DFT results

- amorphous HfO2 with 6.7 OH per nm², tris(cyclopentadienyl)lanthanum adsorbed, 1.19 nm² cell: transition-state theory on rev-vdW-DF2//r2SCAN+rVV10 (remark: not checked against measurements; one patch of a glass that a learned potential made) Arrhenius E<sub>des</sub> for intact molecular desorption at 250 °C 1.20 eV, log10[k<sub>des</sub>,mol (s⁻¹)] at 150 °C 4.3, log10[k<sub>des</sub>,mol (s⁻¹)] at 250 °C 7.0, log10[k<sub>des</sub>,mol (s⁻¹)] at 350 °C 8.9, log10[k<sub>des</sub>,mol (s⁻¹)] at 450 °C 10.2